Simulation summary

GFN1-xTB (tight binding) predicts that GaAl3PSbAs2 (Amm2, no. 38) (+3.6% biaxial strain parallel to (001)) has a total energy per atom referenced to zero strain of 11.88 meV per atom and an average in-plane normal stress (+ tensile, − compressive) of 2.110 GPa.
GGA-PBE gives HfZrO4 (P-4m2, no. 115) (-1% biaxial strain parallel to (001)) a total energy per atom referenced to zero strain of 3.951 meV per atom and an average in-plane normal stress (+ tensile, − compressive) of -5.617 GPa.
PBE+D3 predicts that LiInO2 (I41/amd) (-1.2% biaxial strain in the (001) plane) has a total energy per atom referenced to zero strain of 2.347 meV per atom and an average in-plane normal stress (+ tensile, − compressive) of -2.796 GPa.
SCAN gives a 2D form of WSSe (under an in-plane biaxial strain of +2%) a total energy per atom referenced to zero strain of 12.37 meV per atom and a mean normal membrane stress (tension positive) of 3.234 N/m.
GGA-PBE predicts that BaZrAl4Ge4 (P2/m, no. 10) (-1% biaxial strain parallel to (001)) (remark: doubtful) has a total energy per atom referenced to zero strain of 1.173 meV per atom.
PET-MAD-S 1.6 (machine-learned potential) predicts that BaSrZr2O6 (Fm-3m, no. 225) (+0.8% biaxial strain parallel to (111)) has a total energy per atom referenced to zero strain of 1.669 meV per atom and an average in-plane normal stress (+ tensile, − compressive) of 2.273 GPa.
non-SCC DFTB (tight binding) predicts that rutile-type SiO2 (-2.4% uniaxial strain parallel to [110]) has a total energy per atom referenced to zero strain of 9.247 meV per atom and an applied uniaxial stress (σ > 0 for tension) of -17.01 GPa.
GGA-PBEsol gives GeSc2SeTe3 (Imm2, no. 44) (-2.25% (100) biaxial strain, out-of-plane dimension fixed) a total energy per atom referenced to zero strain of 14.06 meV per atom and an average in-plane normal stress (+ tensile, − compressive) of -3.860 GPa.
MACE-MPA-0 (machine-learned potential) gives RuNbO4 (Cmmm, no. 65) (+1.2% biaxial strain parallel to (001)) a total energy per atom referenced to zero strain of 2.328 meV per atom and an average in-plane normal stress (+ tensile, − compressive) of 2.620 GPa.
optB88-vdW predicts that rutile SnO2 (-0.8% uniaxial strain parallel to [001]) has a total energy per atom referenced to zero strain of 0.689 meV per atom and an applied uniaxial stress (σ > 0 for tension) of -2.152 GPa.
PET-MAD-S 1.6 (machine-learned potential) predicts that Pd2SeTe (P-6m2, no. 187) (-1% biaxial strain parallel to (0001)) has a total energy per atom referenced to zero strain of 1.492 meV per atom and an average in-plane normal stress (+ tensile, − compressive) of -1.223 GPa.
PET-MAD-S 1.6 (machine-learned potential) gives SrTaNb2C6 (Cm, no. 8) (-3.6% biaxial strain parallel to (010)) a total energy per atom referenced to zero strain of 27.19 meV per atom and an average in-plane normal stress (+ tensile, − compressive) of -10.04 GPa.